* Ta2O5 (Cmmm): PBEsol (remark: doubtful) mean electron effective mass 0.39 electron masses